DFT results

Task: estimate the optB88-vdW//rev-vdW-DF2 result for loss of one H atom from adsorbed CHCHCHCHCH to the surface, forming CHCHCHCHC* and H*, on Si-terminated Mo5Si3(110) (remark: not checked against measurements).
Answer: reaction energy (each species adsorbed separately) 0.02 eV

Task: estimate the r2SCAN molecular dynamics result for the recoil ejection of OH from the surface of initially bare amorphous HfO2, then modified (added HF: 2.5 per nm²) (kick along the outward normal to the group OH as a whole, which has 3 O-Hf bonds to the surface and whose O lies 1.76 Å below the highest atom, 1.19 nm² cell at 0 K, one trajectory after a recoil of 8.592 eV) (remark: a learned potential made the glass).
Answer: magnetic moment within the OH's atomic spheres (at 5.58 fs) 0.00 μB, magnetic moment within the OH's atomic spheres (at 11.76 fs) 0.00 μB, magnetic moment within the OH's atomic spheres (at 19.24 fs) 0.00 μB, magnetic moment within the OH's atomic spheres (at 27.98 fs) 0.00 μB, magnetic moment within the OH's atomic spheres (at 36.98 fs) 0.36 μB and magnetic moment within the OH's atomic spheres (at 48.85 fs) 0.47 μB

Q: What does GGA-PBEsol give for Ge at the coincidence interface of Cu(111) with Si-terminated 3C-SiC(111) (one solute atom per 0.72 nm², matched at 13:9 surface cells, rotated by 13.9°, SiC strained by -1.4% and -1.4%) (remark: the same calculation in r2SCAN missed its lab check; an idealized interface, with no sites tried inside the SiC; the conductor would break within itself first; includes a transfer of charge that parted faces wouldn't have)?
A: The Rice-Wang change in the work of separation per solute atom (negative if embrittling) (solute on the SiC fracture surface) is -1.24 eV.

Q: What does HSE give for the Si–Si complex (SiC–SiC) in 4H-SiC (in its lowest form at each charge) (remark: not checked against measurements)?
A: The change in formation energy at a hydrostatic volume change of -1.5% (charge +2, Fermi level at the valence band top) is 580 meV, the change in formation energy at a hydrostatic volume change of +1.5% (charge +2, Fermi level at the valence band top) is -569 meV, the change in formation energy at -2% biaxial strain in the (001) plane (charge +2, Fermi level at the valence band top) is 1206 meV, the change in formation energy at +2% biaxial strain in the (001) plane (charge +2, Fermi level at the valence band top) is -878 meV, the change in formation energy at -1% strain under uniaxial stress along [100] in the most favourable orientation (charge +2, Fermi level at the valence band top) is 118 meV and the change in formation energy at +1% strain under uniaxial stress along [100] in the most favourable orientation (charge +2, Fermi level at the valence band top) is -247 meV.

Task: estimate the HSE result for an O vacancy with 2 N in place of 2 O beside it near the interface of monoclinic HfO2(001) on amorphous SiO2 (0.2 Å into the monoclinic HfO2 from interface 1) (remark: one site in one model; a metastable level; involves a charge at which two N have bonded as N2 or its anion; the defect moves or rebonds away from this site; a nearby site is lower; a lower state of another sort isn't counted; includes a wider rearrangement of the stack; this method missed its lab check).
Answer: transition level above valence band of monoclinic HfO2 (+5/+4) 2.49 eV

Q: What does r²SCAN give for interstitial Br (Br_i) in cubic Al (space group Fm-3m) (most stable site, Br next to 4 Al) (remark: rough, from a coarse k-mesh)?
A: The relaxation volume is 39.2 Å³.

Q: What does HSE06 on r2SCAN geometries give for an O atom (bonded to 3 Ga; 2.84 Å from the defect) at an O vacancy (charge 0; the missing O was bonded to 2 Ga and 1 Zn; nearest metals Zn at 1.5 Å, Ga at 1.9 Å, Ga at 2.4 Å, Ga at 2.9 Å and Zn at 3.2 Å) in amorphous Ga-Zn-O with Ga:Zn = 1:2 (remark: such values missed their lab check; a learned potential made the glass; includes a lasting rearrangement of the glass)?
A: The quadrupole coupling C_Q of ¹⁷O is 6.38 MHz.

Q: What does PBEsol on HSE06 geometries give for Mn substituting for Ti (MnTi) in anatase TiO2 (charge +1, spin 2, about Cs symmetry, nucleus: O with 1 Mn at 1.90 Å and 2 Ti at 1.94 to 1.99 Å, 1.9 Å from the atom with the most spin) (remark: a lower, rearranged state exists; a state with opposed spins is lower; the ground state is unsure; not a gapped ground state in this method)?
A: The isotropic ¹⁷O hyperfine coupling a is 0.19 MHz, the axial ¹⁷O hyperfine coupling b (A∥ = a + 2b) is -2.69 MHz, the quadrupole coupling eQVzz/h of ¹⁷O is 2.15 MHz and the net spin on the atom (in its Voronoi cell) is 0.044 electrons.